We ran r2SCAN+D3(BJ) on As2S3 [Pnma] and found that its electron effective mass is 0.36 m_e.
We ran HSE06+D3 on 3R-MoS2 (under +1.5% shear between [1-100] and [0001]) (remark: doubtful) and found that its electron effective mass is 0.60 m_e. When MoS2 (P63/mmc) is measured, the electron mass is 0.85 m_e (approximate, electron-doped surface layer, density of order 1e13 cm-2, ARPES).